{"compound": "FrRu(SO4)2", "space_group": "C2/m", "method": "r2SCAN", "avg. Bader charge (Fr) [e]": 0.95, "avg. Bader charge (Ru) [e]": 1.73, "avg. Bader charge (S) [e]": 4.06, "avg. Bader charge (O) [e]": -1.35}
{"compound": "Na3LiTi2Si4O14·2H2O", "space_group": "C2/c", "method": "r2SCAN", "avg. Bader charge (Na) [e]": 0.89, "avg. Bader charge (Li) [e]": 0.90, "avg. Bader charge (Ti) [e]": 2.37, "avg. Bader charge (H) [e]": 0.61, "avg. Bader charge (Si) [e]": 3.33, "avg. Bader charge (O) [e]": -1.50}
{"compound": "ErMo2SbO9", "space_group": "C2/c", "method": "r2SCAN", "avg. Bader charge (Er) [e]": 2.34, "avg. Bader charge (Mo) [e]": 2.75, "avg. Bader charge (Sb) [e]": 2.02, "avg. Bader charge (O) [e]": -1.10}
{"compound": "La6Sb2Te3Se", "space_group": "C2/m", "method": "r2SCAN+rVV10", "avg. Bader charge (La) [e]": 1.54, "avg. Bader charge (Sb) [e]": -1.72, "avg. Bader charge (Te) [e]": -1.41, "avg. Bader charge (Se) [e]": -1.56}